| crystal | space group | theory | result |
|---|---|---|---|
| pyrite-type OsS2 | - | r²SCAN | closest S–S contact distance 2.25 angstrom; distance between the nearest osmium and sulfur atoms 2.36 angstrom |
| Sr2CuGe2O7 | P-42_1m | r²SCAN | distance between the nearest germanium and oxygen atoms 1.72 angstrom; distance between the nearest copper and oxygen atoms 1.92 angstrom; distance between the nearest strontium and oxygen atoms 2.60 angstrom |
| Sr2YNbO6 | Pn-3 | r²SCAN | distance between the nearest niobium and oxygen atoms 1.99 angstrom; distance between the nearest yttrium and oxygen atoms 2.23 angstrom; distance between the nearest strontium and oxygen atoms 2.53 angstrom |
| Gd5V2O12 | C2 | r²SCAN+U | distance between the nearest vanadium and oxygen atoms 1.75 angstrom; distance between the nearest gadolinium and oxygen atoms 2.31 angstrom |
| Zr2Pt2InBi | I-42d | r²SCAN | distance between the nearest zirconium and platinum atoms 2.73 angstrom; distance between the nearest platinum and indium atoms 2.77 angstrom; distance between the nearest platinum and bismuth atoms 2.81 angstrom |
| TlPO3 | P2_1/c | r²SCAN | distance between the nearest phosphorus and oxygen atoms 1.49 angstrom; distance between the nearest thallium and oxygen atoms 2.86 angstrom |
| Cu3NbTe2Se2 | Cmm2 | r²SCAN+rVV10 | distance between the nearest copper and selenium atoms 2.44 angstrom; distance between the nearest niobium and selenium atoms 2.45 angstrom; distance between the nearest copper and tellurium atoms 2.57 angstrom |
| Sr4ZnRe2O12 | R-3m | r²SCAN | distance between the nearest rhenium and oxygen atoms 1.82 angstrom; distance between the nearest zinc and oxygen atoms 2.05 angstrom; distance between the nearest strontium and oxygen atoms 2.67 angstrom |
| BiInS2 | R-3m | r²SCAN+rVV10 | distance between the nearest indium and sulfur atoms 2.60 angstrom; distance between the nearest bismuth and sulfur atoms 2.76 angstrom |
| Gd2B3C2 | Cmmm | r²SCAN | distance between the nearest boron and carbon atoms 1.43 angstrom; distance between the nearest gadolinium and carbon atoms 2.56 angstrom |
| Ba3LaYS6 | R-3c | r²SCAN+rVV10 | distance between the nearest yttrium and sulfur atoms 2.71 angstrom; distance between the nearest lanthanum and sulfur atoms 2.91 angstrom; distance between the nearest barium and sulfur atoms 3.16 angstrom |
| Eu2MgSi2O7 | P-42_1m | r²SCAN | distance between the nearest silicon and oxygen atoms 1.61 angstrom; distance between the nearest magnesium and oxygen atoms 1.94 angstrom; distance between the nearest europium and oxygen atoms 2.55 angstrom |
| ordered Sc1.5In0.5N | P6_3/mmc | r²SCAN | distance between the nearest scandium and nitrogen atoms 2.19 angstrom; distance between the nearest scandium and indium atoms 3.15 angstrom |
| CTAS (Ca3Al3TaSi2O14) | - | r²SCAN | distance between the nearest silicon and oxygen atoms 1.60 angstrom; distance between the nearest aluminum and oxygen atoms 1.76 angstrom; distance between the nearest tantalum and oxygen atoms 1.98 angstrom; distance between the nearest calcium and oxygen atoms 2.36 angstrom |
| Pb2ZrTiO6 | P4mm | r²SCAN | distance between the nearest titanium and oxygen atoms 1.76 angstrom; distance between the nearest zirconium and oxygen atoms 1.96 angstrom; distance between the nearest lead and oxygen atoms 2.49 angstrom |
| La11V12O36 | P1 | r²SCAN+U | distance between the nearest vanadium and oxygen atoms 1.76 angstrom; distance between the nearest lanthanum and oxygen atoms 2.37 angstrom |